rVV10 predicts that As2S3 (Pnma) has a formation energy from the elements of -0.23 eV atom⁻¹. When As2S3 (orpiment, P21/c) is measured, the formation enthalpy is -88.7 kJ/mol (single crystal, 298 K).